Calculations on La3Y3Au4 [Amm2] with DFT-r2SCAN yield a La 5d partial density of states at the Fermi level per eV per La atom of 1.18, a La 4f partial density of states at the Fermi level per eV per La atom of 0.13, an Y 4d partial density of states at the Fermi level per eV per Y atom of 1.09 and an Au 5d partial density of states at the Fermi level per eV per Au atom of 0.060. With r2SCAN+rVV10, we obtain for BiFeO [No. 13] a 2p orbital population per O atom (occupied states) of 5.2 and an occupied O 2p band center relative to the Fermi level of -5.47 eV.